r2SCAN+rVV10 predicts that an individual Ru ad-atom on Ru(0001) whose topmost layer has one in four atoms replaced by W (remark: the added element's arrangement is assumed) has a nearest Ru neighbor distance in the transition-state geometry of the most favorable hop of 2.39 Å, an adatom height at the transition state of the easiest hop, relative to the clean surface's outermost atom of 1.93 Å, a QTAIM (Bader) charge at the saddle point of the lowest-barrier hop of -0.03 e and an adatom spin moment magnitude (Hirshfeld) at the lowest-barrier hopping saddle point of 2.03 μ_B.